Computed values

DFT-r2SCAN predicts that a neutral Al vacancy (next to 2 Rh and 6 Ru) in Ru2RhAl3 (space group P-3m1) (36-atom cell, from the pure elements) has a ΔEf of 4.73 eV.

DFT-HSE06 predicts that a neutral Pb-on-Sn antisite defect (Pb_Sn) (next to 6 S) in Pb3SnS3Se (space group Cm, monoclinic) (48-atom supercell, elemental reference states) (remark: doubtful: it includes the strain energy of another functional's geometry) has a ΔEf of -0.42 eV.

DFT-r2SCAN predicts that a neutral native Cd interstitial (Cd_i) in CdZn3S3Te (space group Cm, monoclinic) (32-atom supercell, elemental reference states) has a ΔEf of 2.66 eV.

PET-OMAD-S (machine-learned potential) predicts that a neutral Sc vacancy in YScAsSe (space group R3m) (28-atom cell, from the pure elements) has a ΔEf of 3.22 eV.

DFT-PBEsol gives a neutral vacant Cs site (Vac_Cs) (6-fold site) in glaserite-type Cs3NaMo2O8 (28-atom supercell, elemental reference states) a ΔEf of 5.66 eV.

DFT-PBEsol gives a neutral Ni-on-Sc antisite defect (Ni_Sc) in ScPd2Ni (space group P4/mmm, tetragonal) (32-atom supercell, elemental reference states) a ΔEf of 3.39 eV.

DFT-HSE06 predicts that a neutral Ti-on-Mg antisite in MgTi4N5 (space group Immm) (50-atom cell, from the pure elements) (remark: doubtful: it includes the strain energy of another functional's geometry) has a ΔEf of -1.70 eV.

r²SCAN+SOC gives a neutral Pt-on-Ge antisite defect (Pt_Ge) (8-fold site) in Pt6Ge3Si (space group C2/m, monoclinic) (30-atom supercell, elemental reference states) (remark: doubtful: it includes the strain energy of another functional's geometry) a ΔEf of 0.35 eV.

DFT-r2SCAN predicts that a neutral vacant Ge site (Vac_Ge) (next to 3 Ge and 6 Sc) in Sc3Ge4 (space group Cmcm, orthorhombic) (Sc-rich case, periodic cell with 42 atoms) has a ΔEf of 0.01 eV.

DFT-HSE06 gives a neutral vacant Ga site (Vac_Ga) (5-fold site) in CaPtPdGa2 (space group P4/nmm, tetragonal) (30-atom supercell, elemental reference states) (remark: doubtful: it includes the strain energy of another functional's geometry) a ΔEf of 1.67 eV.

AM05 predicts that a neutral vacant Ca site (Vac_Ca) in Sr2CaIn2As4 (space group P-1, triclinic) (36-atom supercell, elemental reference states) (remark: doubtful: it includes the strain energy of another functional's geometry) has a ΔEf of 3.07 eV.

rVV10 predicts that a neutral Se vacancy (site 1 of 3) in Zn2SSe (space group Cm) (36-atom cell, from the pure elements) (remark: doubtful: it includes the strain energy of another functional's geometry) has a ΔEf of 2.98 eV.

DFT-r2SCAN predicts that a neutral vacant Ni site (Vac_Ni) in SrNi2Al9 (space group P6/mmm, hexagonal) (24-atom supercell, elemental reference states) has a ΔEf of 2.08 eV.

DFT-r2SCAN gives a neutral Bi-on-La antisite in La2BiSbTe2 (space group P-4m2) (24-atom cell, from the pure elements) a ΔEf of 4.72 eV.

BLYP predicts that a neutral Ni vacancy in Ti2NiAl (space group P4/mmm) (32-atom cell, from the pure elements) (remark: doubtful: it includes the strain energy of another functional's geometry) has a ΔEf of 1.39 eV.

PET-OMat-S (machine-learned potential) predicts that a neutral Ti vacancy (14-fold site) in Ti2Ru (space group P4/mmm) (24-atom cell, Ti-rich) has a ΔEf of 2.56 eV.

r²SCAN+D3(BJ) predicts that a neutral Ag-on-Zn antisite defect (Ag_Zn) in Pd3AgZn (space group C2/m, monoclinic) (30-atom supercell, elemental reference states) has a ΔEf of 1.48 eV.

DFT-r2SCAN gives a neutral B interstitial defect (B_i) in MgY3Pd4 (space group P4/mmm, tetragonal) (32-atom supercell, elemental reference states) a ΔEf of 1.17 eV.

DFT-PBEsol gives a neutral vacant Cs site (Vac_Cs) in cesium tetrachloroplatinate(II) (Cs2PtCl4) (space group P4/mmm, tetragonal) (28-atom supercell, elemental reference states) a ΔEf of 4.34 eV.

DFT (LDA) gives a neutral Hf vacancy (site 1 of 3) in Hf3WO8 (space group P2) (24-atom cell, from the pure elements) (remark: doubtful: it includes the strain energy of another functional's geometry) a ΔEf of 4.46 eV.

DFT-HSE06 predicts that a neutral Ti-on-In antisite defect (Ti_In) in Ti6InBi (space group Amm2, orthorhombic) (32-atom supercell, elemental reference states) (remark: doubtful: it includes the strain energy of another functional's geometry) has a ΔEf of 0.59 eV.

PET-MAD-S 1.6 (machine-learned potential) gives a neutral Pt-on-Mg antisite defect (Pt_Mg) in MgZr2Pt (space group P4mm, tetragonal) (32-atom supercell, elemental reference states) a ΔEf of -1.36 eV.

rVV10 gives a neutral S-on-Se antisite defect (S_Se) (site 3 of 4) in TaPt2S2Se4 (space group Cm, monoclinic) (27-atom supercell, elemental reference states) a ΔEf of -0.11 eV.

DFT-HSE06 predicts that a neutral vacant Pd site (Vac_Pd) (11-fold site) in Pd5AuIn3 (space group P6_3/mcm, hexagonal) (36-atom supercell, elemental reference states) (remark: doubtful: it includes the strain energy of another functional's geometry) has a ΔEf of 0.82 eV.

BEEF-vdW predicts that a neutral P vacancy in Ga4N2PAs (space group Pm) (32-atom cell, from the pure elements) (remark: doubtful: it includes the strain energy of another functional's geometry) has a ΔEf of 0.26 eV.

DFT-HSE06 gives a neutral Nb vacancy in HfTa2NbC4 (space group Pmm2) (32-atom cell, from the pure elements) (remark: doubtful: it includes the strain energy of another functional's geometry) a ΔEf of 5.24 eV.

PET-OMat-S (machine-learned potential) predicts that a neutral vacant N site (Vac_N) (site 4 of 7) in Hf2Zr4TiN7 (space group Cm, monoclinic) (42-atom supercell, elemental reference states) has a ΔEf of 2.87 eV.

DFT-HSE06 predicts that a neutral native Al interstitial (Al_i) in RhCo2Al4 (space group R-3m, rhombohedral) (28-atom supercell, elemental reference states) (remark: doubtful: it includes the strain energy of another functional's geometry) has a ΔEf of -1.87 eV.

r²SCAN+D3(BJ)-ATM gives a neutral P-on-Ga antisite defect (P_Ga) (site 3 of 3) in In3Ga3P2As4 (space group P3m1, trigonal) (48-atom supercell, elemental reference states) (remark: doubtful) a ΔEf of 2.36 eV.

PBEsol+D4 predicts that a neutral vacant Sb site (Vac_Sb) (next to 2 Al and 2 Ga) in Ga4Al2P3Sb3 (space group Pm, monoclinic) (24-atom supercell, elemental reference states) has a ΔEf of 2.64 eV.

SevenNet-l3i5 (machine-learned potential) gives a neutral vacant O site (Vac_O) in Ca2LaTaO6 (space group R-3, rhombohedral) (30-atom supercell, elemental reference states) a ΔEf of 6.53 eV.

SCAN+rVV10 gives a neutral vacant Te site (Vac_Te) (site 4 of 4) in TaMo2Se2Te4 (space group P3m1, trigonal) (36-atom supercell, elemental reference states) (remark: doubtful: it includes the strain energy of another functional's geometry) a ΔEf of 2.76 eV.